[r²SCAN] FeNiPd (I4mm): bare Drude plasma energy = 6.54 eV, minimum unscreened ħω_p over polarizations = 5.68 eV, localized surface plasmon resonance quality factor −ε1/ε2 at 633 nm = 0.44, absorptance averaged over the solar spectrum in the opaque limit = 31 %, T_lum (film thickness 10 nm) = 20 %, hyperbolic bandwidth = 0.00 eV
[r²SCAN] Zr3SnO (Cmcm): bare Drude plasma energy = 3.17 eV, minimum unscreened ħω_p over polarizations = 2.45 eV, energy of the lowest plasmon mode = 16.40 eV, absorptance averaged over the solar spectrum in the opaque limit = 45 %, T_lum (film thickness 10 nm) = 25 %, hyperbolic bandwidth = 0.00 eV
[r²SCAN] Au6ZnSb (P4/mmm): bare Drude plasma energy = 5.99 eV, minimum unscreened ħω_p over polarizations = 5.53 eV, energy of the lowest plasmon mode = 10.71 eV, localized surface plasmon resonance quality factor −ε1/ε2 at 633 nm = 0.97, absorptance averaged over the solar spectrum in the opaque limit = 27 %, T_lum (film thickness 10 nm) = 28 %
[r²SCAN] Hf2Al3Si2 (C2/m): bare Drude plasma energy = 4.55 eV, minimum unscreened ħω_p over polarizations = 4.09 eV, energy of the lowest plasmon mode = 17.53 eV, absorptance averaged over the solar spectrum in the opaque limit = 40 %, T_lum (film thickness 10 nm) = 20 %, hyperbolic bandwidth = 0.00 eV
[r²SCAN] Remeika phase La3Rh4Sn13: bare Drude plasma energy = 1.88 eV, energy of the lowest plasmon mode = 14.15 eV, absorptance averaged over the solar spectrum in the opaque limit = 40 %, T_lum (film thickness 10 nm) = 16 %, ⟨ε2^inter⟩ (800–2500 nm) = 45
[r²SCAN] LiCo5Al6 (Cmmm): bare Drude plasma energy = 4.25 eV, minimum unscreened ħω_p over polarizations = 2.94 eV, energy of the lowest plasmon mode = 19.36 eV, localized surface plasmon resonance quality factor −ε1/ε2 at 633 nm = 0.22, absorptance averaged over the solar spectrum in the opaque limit = 47 %, T_lum (film thickness 10 nm) = 39 %
[r²SCAN] TbMnSi (Pnma): bare Drude plasma energy = 1.84 eV, minimum unscreened ħω_p over polarizations = 1.53 eV, energy of the lowest plasmon mode = 15.73 eV, absorptance averaged over the solar spectrum in the opaque limit = 50 %, T_lum (film thickness 10 nm) = 28 %, hyperbolic bandwidth = 0.00 eV
[r²SCAN] CaAl2 (Imma): bare Drude plasma energy = 3.40 eV, minimum unscreened ħω_p over polarizations = 2.55 eV, energy of the lowest plasmon mode = 12.82 eV, absorptance averaged over the solar spectrum in the opaque limit = 42 %, T_lum (film thickness 10 nm) = 14 %, hyperbolic bandwidth = 0.00 eV
[r²SCAN] Nb5VRu6 (Immm): bare Drude plasma energy = 3.98 eV, minimum unscreened ħω_p over polarizations = 3.36 eV, energy of the lowest plasmon mode = 10.73 eV, absorptance averaged over the solar spectrum in the opaque limit = 37 %, T_lum (film thickness 10 nm) = 10 %, hyperbolic bandwidth = 0.00 eV
[r²SCAN] CrMnAlC (P-3m1): bare Drude plasma energy = 3.03 eV, minimum unscreened ħω_p over polarizations = 1.03 eV, energy of the lowest plasmon mode = 14.22 eV, absorptance averaged over the solar spectrum in the opaque limit = 49 %, T_lum (film thickness 10 nm) = 23 %, hyperbolic bandwidth = 0.11 eV
[r²SCAN] Au2SiSb (R-3m): bare Drude plasma energy = 8.52 eV, minimum unscreened ħω_p over polarizations = 7.82 eV, energy of the lowest plasmon mode = 10.61 eV, localized surface plasmon resonance quality factor −ε1/ε2 at 633 nm = 1.2, absorptance averaged over the solar spectrum in the opaque limit = 18 %, T_lum (film thickness 10 nm) = 14 %
[r²SCAN] La2AgSn8 (P4/mmm): bare Drude plasma energy = 5.00 eV, minimum unscreened ħω_p over polarizations = 4.66 eV, energy of the lowest plasmon mode = 13.08 eV, localized surface plasmon resonance quality factor −ε1/ε2 at 633 nm = 1.1, absorptance averaged over the solar spectrum in the opaque limit = 24 %, T_lum (film thickness 10 nm) = 22 %